Q: What does PET-OMat-S (machine-learned potential) give for LaYFe2CGe2 in Cm?
A: The bulk modulus is 97 GPa.

Q: What does DFT-LDA give for MgPt3 in Cmmm?
A: The bulk modulus is 231 GPa.